[r2SCAN] Ni2Os4Sc3 (I4_1/amd): density = 11.98 g cm⁻³, ΔE vs. competing phases = 21 meV atom⁻¹, crystal binding energy relative to isolated atoms = 6.41 eV atom⁻¹, density of states at the Fermi level = 0.72 per eV per atom
[r2SCAN] ordered Sn0.25Ge0.5Si0.25 (I-42d): density = 4.92 g cm⁻³, ΔE vs. competing phases = 38 meV atom⁻¹, crystal binding energy relative to isolated atoms = 3.88 eV atom⁻¹
[r2SCAN] Co4In11Ti (P2/m): density = 7.98 g cm⁻³, ΔE vs. competing phases = 72 meV atom⁻¹, crystal binding energy relative to isolated atoms = 3.12 eV atom⁻¹, density of states at the Fermi level = 0.28 per eV per atom
[r2SCAN] Fe5O8 (Cmc2_1): density = 4.96 g cm⁻³, ΔE vs. competing phases = 58 meV atom⁻¹, crystal binding energy relative to isolated atoms = 5.11 eV atom⁻¹